Within r2SCAN, the Pd-In compound PdIn in Pm-3m (-0.8% uniaxial strain parallel to [110]) is found to have a density of states within about 0.2 eV of the Fermi level of 0.309 states/eV per atom, a mean Fermi velocity of 11.19 10⁵ m/s, an energy relative to the unstrained cell of 0.203 meV/atom and a uniaxial stress, positive in tension of -0.738 GPa.

PbBa<sub>2</sub>GeO<sub>6</sub> in P2<sub>1</sub> was studied in vdW-DF2, where its computed band gap equals 1.2 eV.

Within r2SCAN, NiIrY<sub>2</sub>B<sub>2</sub>N<sub>2</sub> in P-4m2 is found to have a density of 8.253 g/cm³, a mean distance to the nearest neighbour of 1.862 Å, a lattice constant a of 3.568 Å, a lattice constant c of 7.560 Å and a mean distance from the Ir site to its 4 nearest neighbours of 2.152 Å.

Within PBEsol, SrHe<sub>2</sub>TiF<sub>6</sub> in Fm-3m (remark: doubtful) is found to have a hole mass (harmonic mean over directions) of 6.379 m_e.

Within sX-LDA, Ni2In-type CaF2 in P63/mmc (remark: doubtful: it includes the strain energy of another functional's geometry) is found to have an energy relative to the fluorite structure of 204.4 meV/atom.

Within HSE06, HfRb<sub>2</sub>Cl<sub>2</sub>I<sub>4</sub> in C2/m (-0.5% uniaxial strain parallel to [100]) is found to have a lattice constant a of 13.12 Å, a lattice constant b of 8.280 Å, a lattice constant c of 6.851 Å, a density of 4.226 g/cm³, a mean distance to the nearest neighbour of 2.866 Å and a shortest distance from Cl to its first shell of neighbours of 2.426 Å.

Within HSE06, Zn<sub>4</sub>Hg<sub>2</sub>S<sub>3</sub>Se<sub>3</sub> in P3m1 (-1% uniaxial strain parallel to [0001]) is found to have a mean transverse strain of 0.283 %.

VNa<sub>3</sub>S<sub>2</sub>Se<sub>2</sub> in Cmm2 was studied in PBEsol, where its formation energy equals -0.9 eV per atom.